[r2SCAN] amorphous In-Zn oxide (In:Zn = 1:1), O atom (bonded to 2 In and 1 Zn; to 2 In and 2 Zn without the defect; 3.95 Å from the defect) at interstitial H (charge -1; as a hydroxyl; nearest metals In at 2.6 Å, In at 2.7 Å, In at 2.7 Å, Zn at 2.9 Å and Zn at 3.1 Å) (remark: such values missed their lab check; a learned potential made the glass; metals trap two of the electrons, and in HSE06 such forms are almost never as stable as charge +1; includes a lasting rearrangement of the glass): C_Q (e²qQ/h) of ¹⁷O = 2.45 MHz, ηQ = 0.25
[B3LYP-D4/C-PCM] transition state in the aqueous cleavage of the Si-C bond of Si(OH)2F-CH3 (a cluster model of a low-k organosilicate) by HF2⁻, 3 further explicit waters, etchant at 1 mol/L, direct path with no adduct; at this point: Si-F forms, Si-C breaks and H transfer: d(Si–C) for the bond to the leaving group = 2.068 angstrom, unsigned wavenumber of the imaginary mode = 1010 cm^-1, d(Si–F) of the forming bond = 1.701 angstrom, angle of the bond being formed to the leaving-group bond = 85 °
[HISS] an O vacancy near the interface of amorphous HfO2 on amorphous InGaZnO4, 0.0 Å into the amorphous HfO2 from interface 1, at a site bonded to 2 Hf + 1 In + 1 Zn, Fermi level at the VBM of amorphous InGaZnO4, against O2 molecules (remark: one site in one model; includes a wider rearrangement of the stack; not checked against measurements): defect formation energy in charge state 0 = 3.45 eV
[ωB97M-V//ωB97X-D3(BJ)] electron-induced ion-pair dissociation of gaseous Rh(C2H4)(CO) into CO⁺ and Rh(C2H4)⁻ (remark: not checked against measurements; spin-contaminated): reaction threshold energy from thermochemistry at 0 K = 15.45 eV
[r2SCAN with spin–orbit coupling] LiSr2Ge3 in Pnnm, r2SCAN cell and atomic positions, with b > a > c: specific Sharvin conductance, (001) plane = 0.265 ×10¹⁵ S/m², specific Sharvin conductance, (100) plane = 0.107 ×10¹⁵ S/m², specific Sharvin conductance, (010) plane = 0.0276 ×10¹⁵ S/m², specific Sharvin conductance, (110) plane = 0.0797 ×10¹⁵ S/m², specific Sharvin conductance, (101) plane = 0.249 ×10¹⁵ S/m², specific Sharvin conductance, (011) plane = 0.247 ×10¹⁵ S/m²
[LC-ωPBE-D3(BJ)/SMD//B3LYP-D4] aqueous-phase Si–N bond cleavage by H2O, aided by ethylenediamine, in the SiN_x model cluster SiF3-NHSiH3, 3 extra explicit H2O, [etchant] = 1 M, associative pathway (remark: this method missed its lab check; in ωB97M-V/SMD it lies below a neighboring minimum, so is no barrier from that side): ΔG(TS4) vs. separated reactants (H transfer, 25 °C) = -25.8 kJ/mol, Gibbs energy at 25 °C of the fifth transition state, in which the silicon–nitrogen bond breaks, measured from the separate reactants = -21.0 kJ/mol
[ωB97X-D3(BJ)] gaseous MeC≡CMe⁺, doublet, cation of: 2-butyne: charge on each CH3 unit by Hirshfeld partitioning = 0.34 e, Hirshfeld charge on each C atom that bears no H = 0.16 e, net spin population on each CH3 unit in the Hirshfeld (stockholder) scheme = 0.11, Hirshfeld spin population on each C atom that bears no H = 0.39
[r2SCAN] V_O with 2 added H near the a-HfO2/a-InGaZn4O7 interface, 0.6 angstroms inside the InGaZn4O7 (amorphous) from interface 1 (remark: one site in one model; the passivant doesn't stay bonded at the defect; this method missed its lab check): relaxed O-H bond length, charge +4 = 0.971 angstrom, harmonic O-H stretch wavenumber, charge state +4 = 3634 cm^-1, anharmonic O–H stretch-mode frequency at charge state +4 = 3431 cm^-1, harmonic vibrational frequency of the O-D stretch, charge +4 = 2646 cm^-1, anharmonic O-D LVM wavenumber, q = +4 = 2538 cm^-1
[TASK on r2SCAN geometries] GaAs:Sn (F-43m, [Sn] = 1.4×10²¹ cm⁻³, 6.25% of the Ga sublattice), periodic dopants in charge state q = 0, undoped lattice parameters from r2SCAN, w/o SOC (remark: not checked against measurements): number of free electrons per dopant atom = 1
[ωB97X-D3(BJ)] gaseous PCl2(NCO)⁺, doublet, cation of: dichloro(isocyanato)phosphine: center-to-ligand P-Cl separation = 1.947 angstrom, P–N distance = 1.599 angstrom, chlorine–phosphorus–chlorine angle = 110 °, Cl-P-N bond angle = 110 °
[ωB97X-D3(BJ)] gas-phase protolysis Ni(CH2CHCH2)Cp + HCl → NiCpCl + CH3CHCH2: activation entropy ΔS‡ at 298 K and 1 bar (triplet pathway, relative to isolated reactants) = -99.7 J/(mol K), zero-point component of ΔH‡ for the S = 1 pathway vs. separated reactants = -1.5 kJ/mol
[r2SCAN+rVV10] Pca21-phase HfO2 in which Zr fills adjacent cation planes normal to a in turn, on 25% of the cation sites, unstrained Hf24Zr8O64 supercell: ρ = 9.410 g cm⁻³, effective infrared-active mode frequency = 311 cm^-1
[harmonic transition-state theory on r2SCAN+rVV10//rev-vdW-DF2] reaction Ti(N(CH3)2)2(Cp)* → Ti(N(CH3)2)(Cp)* + N(CH3)2* on Si-terminated C49-TiSi2(021) (axes a < c < b) (remark: the same calculation in rev-vdW-DF2 missed its lab check on barriers; the saddle has no imaginary mode on a rigid slab): log10 kf(200 °C) in s⁻¹ = 10.5, log10 kf(300 °C) in s⁻¹ = 10.8, log10 kf(400 °C) in s⁻¹ = 11.1, common logarithm of the rate constant of the back reaction in s⁻¹ per site, at 300 °C and unit coverages = 3.1
[ωB97M-V/C-PCM//B3LYP-D4] H3O⁺-assisted cleavage of the Zr–N bond in ZrF3-NHZr(OH)3 (a model cluster for the oxidized zirconium nitride surface) by HF in water, microsolvated by 3 additional H2O, c(preassociated etchant) = 1 mol/L, entering ligand first adds to the metal center (remark: this method missed its lab check; includes the metal's uptake of water; the metal may hold too few waters; forms with a further bridge, which can be much lower, were left out): G(reactant complex) − G(separated reactants) at 25 °C = -231.0 kJ/mol, activation free energy from the separated reactants to the first transition state (Zr–F bond formation) at 25 °C = -208.6 kJ/mol, Gibbs free energy of the intermediate (bond intact, new non-water ligand on the metal) relative to the separated reactants at 25 °C = -277.7 kJ/mol, ΔG‡ of the second TS (Zr–N scission with H transfer, 25 °C) measured from the separated reactants = -211.4 kJ/mol, Gibbs free energy of the product complex relative to the separated reactants at 25 °C = -312.8 kJ/mol
[r2SCAN ΔSCF on HSE06 geometries] amorphous Al2O3 on the (11-20) surface of ZnO, O atom (bonded to 2 Al at 1.77 to 1.85 Å and 1 Zn at 2.09 Å; 0.8 Å into the amorphous Al2O3 from the interface) in a stack (remark: atoms' shifts narrowly missed their lab check; one small model of the interface; includes this model's interface dipole): O 1s core-level shift with respect to the mean binding energy in the ZnO interior = 0.31 eV
[r2SCAN] low-density amorphous structure of InGaZnO4 at 5.53 grams per cubic centimetre, Zn atom (neighbours O at 1.92, 2.03 and 2.06 Å; H at 1.66 Å; nearest metal Ga at 2.94 Å; 1.66 Å from the defect) at an O vacancy holding one H (charge +1; as H on metal; the missing O was bonded to 1 Ga and 2 Zn; nearest metals Ga at 1.7 Å, Zn at 2.0 Å, Ga at 3.0 Å, Zn at 3.1 Å and Ga at 3.7 Å) (remark: such values missed their lab check; a learned potential made the glass): QCC C_Q for Zn-67 = -19.3 MHz, ηQ = 0.50
[r2SCAN+rVV10] amorphous SiO2 with 4.1 OH per nm², reaction O-H* + AsH3 → O-AsH2* + H2, 1.45 nm² cell (remark: this method missed its lab check on barriers; one patch of a glass that a learned potential made; the slab has a lower form): surface reaction barrier starting from the adsorbed state = 2.70 eV, apparent barrier (transition state vs. separated reactants) = 2.28 eV
[r2SCAN+rVV10] Y,Ga-codoped polar orthorhombic (Pca2_1) ZrO2 with Y on 6.25% and Ga on 6.25% of the cation sites and compensating vacancies on 3.12% of the O sites, cell relaxed to zero stress, single Zr28Y2Ga2O62 SQS, all units switched together through Pbcm, oxygen penetrating the cation planes: volume per cation site at the transition state = 33.09 Å³, computed bandgap energy (at the transition state) = 3.67 eV
[ωB97M-V//ωB97X-D3(BJ)] gas-phase ion-pair formation e⁻ + ZrCpBr2 → ZrCpBr⁺ + Br⁻ + e⁻ (remark: not checked against measurements): reaction threshold energy from thermochemistry at 0 K = 7.43 eV
[RPBE ΔSCF on r2SCAN+rVV10 geometries] bare Ir(111) slab, N atom (in C2H6N; bonded to 2 C, and to 2 Ir of the surface) of the adsorbed product of the step Hf(NMe2)4 → Hf(NMe2)3* + NMe2*, at a coverage of 0.98/nm² (remark: not checked against measurements; the product may have lower forms): N 1s core-level shift (CLS) referenced to N with 2 C and one Hf as neighbors in the free Hf(NMe2)4 molecule, with the adsorbate-free substrate's work function added = 1.18 eV
[r2SCAN on r2SCAN+rVV10 geometries] fluorinated (-111) face of monoclinic-phase HfO2 carrying 18.3 fluorine atoms per square nanometer, surface F atom (bonded to Hf, and to Al of the adsorbate; 0.1 Å above the adsorbate-free surface's top heavy atom; one of 2 alike) beside reacted AlMe3 (split into CH3Al (on F) and C2H6 (with no bond to the surface)), at a coverage of 0.76/nm² (remark: the surface is metastable, as it has a lower form; other products may be lower): F Bader charge (ground state) = -0.81 e, final-state Bader charge of F, including the core-hole charge = -0.02 e, range of initial-state F 1s core-level shifts among like atoms (max − min) = 0.23 eV
[r2SCAN] Ru in P63/mmc, in uniaxial strain normal to (10-10), lateral lattice held (remark: past the first instability in r2SCAN): tensile stress (true) at 15% extension = 47.6 GPa, tensile stress (true) at 18% extension = 49.3 GPa, tensile stress (true) at 19.4% extension = 49.4 GPa, tensile stress (true) at 21% extension = 49.2 GPa, tensile stress (true) at 24% extension = 47.8 GPa
[HISS] interstitial hydrogen near the interface between Si4O5N2 and Si(001), 0.5 Å into the amorphous Si4O5N2 from interface 1, bonded to 1 Si at charge +1, bonded to 1 Si at charge -1, Fermi level at the VBM of Si, against H2 molecules (remark: one site in one model; includes a wider rearrangement of the stack; not checked against measurements): defect formation energy in charge state +1 = -0.49 eV
[transition-state theory on r2SCAN+rVV10] bare TiN(100), reaction [C4H9S]* + Mo(PhEt)2 → [C4H9S]Mo(PhEt)* + PhEt (Mo(PhEt)2 = bis(ethylbenzene)molybdenum) at a full inhibitor layer of butanethiol (bound by BuSH → C4H9S* + ½ H2; 5.6 per nm²), 1.78 nm² cell, gas at 10 Pa (remark: not checked against measurements; from a constrained structure, not a true saddle; its electronic state is in doubt; the reference layer relaxed to a lower form; with estimated vibrations): log10 A (s⁻¹), reaction from the adsorbed state, 250 °C = 12.8, log10 of the first-order rate constant for reaction of the adsorbed species, in s⁻¹, at 250 °C = -44.0
[ωB97M-V without VV10//ωB97X-D3(BJ)] gaseous Ge(OH)3, name: trihydroxogermanium (remark: not checked against measurements): isotropic static electronic polarizability = 6.88 Å³
[r2SCAN+rVV10//rev-vdW-DF2] the reaction Rh(MeCp)(chd)* + H* → Rh(chd)* + MeCpH* on Rh(111), MeCpH: 1-methylcyclopentadiene, chd: 1,3-cyclohexadiene (remark: this method puts whole depositions too far uphill; the slab's lower magnetic state isn't used): surface reaction energy ΔE, each adsorbate in its own cell = -1.60 eV
[rev-vdW-DF2] Si2H6(ads) on (Ni,Si)-terminated NiSi(111) (Si precoverage = 2.6 atoms/nm²), periodic surface cell of 1.16 square nanometres: adsorbate Si–H bond length = 1.50 angstrom, internal Si-Si bond length of the adsorbate = 2.35 angstrom
[PBEsol] the (11-23)[1-100] symmetric tilt grain boundary in hcp Os (remark: not checked against measurements; the work of separation may be too high; may not be converged): work of separation = 6.40 J m-2
[HSE06] diamond cubic Si in Fd-3m, osmium interstitial defect, charge -1, spin 1/2, about D2d symmetry, nucleus: Si with 4 Si at 2.35 to 2.36 Å, 5.95 Å from the atom with the most spin, mean of 8 alike: atomic spin population (Voronoi partitioning) = 0.005 electrons, s contribution to the site's PAW-sphere spin magnetisation = 0.001 electrons, p contribution to the site's PAW-sphere spin magnetisation = 0.002 electrons
[r2SCAN+rVV10] atomic Cl adsorbed on hydroxylated anatase TiO2(001), with 4.7 terminal OH per nm², coverage 0.78 per nm² (remark: the real surface's reconstruction is left out): net charge of the adsorbed species by Bader partitioning = -0.21 e, vacuum level shift upon adsorption = 0.43 eV, modulus of the adsorbate's Hirshfeld-projected spin magnetic moment = 0.68 μB
[CCSD(T)//ωB97X-D3(BJ)] the gas-phase dissociative electron attachment e⁻ + GeHF2Cl → GeHFCl + F⁻ (remark: not checked against measurements): reaction threshold energy from thermochemistry at 0 K = 2.15 eV
[LC-ωPBE + transition-state theory with a kT/h prefactor] a Si dangling bond (backed by two Si and one O) near the interface of SiO2 on Si(001), 1.2 Å into the Si from interface 1, total charge 0, reaction: Si• + H2 → Si-H + H (remark: one path at one site in one model; the released atom ends up bonded, not free; the same calculation in HSE06 missed its lab check): log10 of the zero-point-energy-corrected forward reaction frequency in Hz (s⁻¹) at 125 °C = 3.4, log10 of the zero-point-energy-corrected forward reaction frequency in Hz (s⁻¹) at 400 °C = 7.5, log10 of the reverse-reaction rate per second with zero-point vibrational energy correction, 125 °C = -2.5, log10 of the reverse-reaction rate per second with zero-point vibrational energy correction, 400 °C = 4.0